Calculated properties

A randomly mixed alloy of ZnGe(As0.25P0.75)2 [I-42d, no. 122] was studied in HSE06, where its bandgap to the lowest conduction state at the zone-edge wave vector (0.5, 0.5, 0) equals 1.83 eV.

Within r2SCAN, a neutral Al vacancy in hexagonal BaNi2Al9 [P6/mmm, no. 191] (site 3f at 0.5 0 0, Al-rich) is found to have an E_form of 0.74 eV.

The (100) surface of NdHO [P4/nmm] (ending in HO over 2 Nd, from the bulk band edges) was studied in r2SCAN (remark: 4f levels left out), where its conduction band minimum below the vacuum level equals 1.95 eV.

Within HSE06, N replacing O next to Zr replacing Al in alpha-aluminum oxide [R-3c, no. 167] is found to have a pair binding energy for Fermi level in the middle of the gap (positive if bound) of 0.94 eV, a pair binding energy for Fermi level at the conduction band minimum (positive if bound) of -0.55 eV and a pair binding energy for neutral defects (positive if bound) of 4.14 eV.

Within r2SCAN+U, cubic perovskite rubidium manganese trichloride(100) surface (outermost layer RbCl, subsurface MnCl2 and, on the other side, outermost layer MnCl2, subsurface RbCl) is found to have an average surface formation energy of 0.25 J/m2 and a tensile surface stress averaged over both faces and all in-plane directions of 0.5 N/m.

Sn replacing In in tetragonal AgCuInGaTe4 [I-4, no. 82] (in the growth that favours it most) was studied in r2SCAN+rVV10 with HSE06 band edges, where its E_form (EF at midgap) equals 0.66 eV.

Within r2SCAN, hexagonal La10Si8O3(0001) surface [P6/mmm, no. 191] (outermost layer La7O3, subsurface La3Si8) is found to have a work function φ of 2.81 eV.

Within r2SCAN, tetragonal Ta6MoPt(114) surface [I4/mmm, no. 139] (outermost layer Ta6MoPt, subsurface Ta6MoPt) is found to have an average surface stress (fxx + fyy)/2 (positive in tension) of 3.3 N/m.

Within r2SCAN with HSE06 band edges, the O self-interstitial in orthorhombic Ca2HfO4 [Pbam, no. 55] (remark: further charges may be stable) is found to have an E(0/+) - E_VBM of 0.96 eV, an E_CBM - E(0/+) of 4.51 eV, an E(−/0) - E_VBM of 2.26 eV, an E_CBM - E(−/0) of 3.21 eV, an E(2−/−) - E_VBM of 2.29 eV and an E_CBM - E(2−/−) of 3.17 eV.

Within r2SCAN, the (111) surface of Heusler Cu2HfAl [Fm-3m] (ending in half a plane of Cu over Hf and, on the other side, ending in half a plane of Cu over Al) is found to have an average surface formation energy of 2.03 J/m2 and a tensile surface stress averaged over both faces and all in-plane directions of 2.4 N/m.

cubic Sr2AlSbO6(111) surface [Fm-3m, no. 225] (outermost layer half a layer of Al, subsurface SrO3, from the bulk band edges) was studied in r2SCAN, where its conduction band minimum below the vacuum level equals 1.59 eV.

W on the Sr site in monoclinic tristrontium tungstate [P2_1/c, no. 14] (site 2a at 0 0 0) was studied in r2SCAN with HSE06 band edges (remark: further charges may be stable), where its N_unpaired (q = +5) equals 1, its N_unpaired (q = +4) equals 0.00 and its N_unpaired (q = +3) equals 1.

Within r2SCAN+rVV10, cinnabar mercuric telluride(10-12) surface (outermost layer Te, subsurface Hg3Te) is found to have an average surface stress (fxx + fyy)/2 (positive in tension) of 0.3 N/m.

Mg on the Zn site in rhombohedral ordered Mg0.8Zn0.2Se [R3m, no. 160] (in the growth that favours it most) was studied in r2SCAN+rVV10 with HSE06 band edges, where its E_form (EF at midgap) equals -0.09 eV.

Within r2SCAN, orthorhombic La2MgZnSe5(100) surface [Cmc2_1, no. 36] (outermost layer La2MgZnSe5, subsurface La2MgZnSe5) is found to have an energy of the lowest unoccupied surface state below the CBM of 0.26 eV and an average surface stress (fxx + fyy)/2 (positive in tension) of 0.1 N/m.

Sr vacancy in SrHfO3 [Pnma] was studied in r2SCAN with HSE06 band edges, where its emission linewidth at 300 K for electron capture by the -1 charge state equals 0.68 eV.